Formula & Symmetry & System & Functional & Volume [Å³/atom] \\
\hline
tetragonal URe4B4 & P4_2/nmc & - & r2SCAN & 12.0 \\
rhombohedral Li4CoO2F3 & R-3m & no spin & r2SCAN+rVV10 & 7.9 \\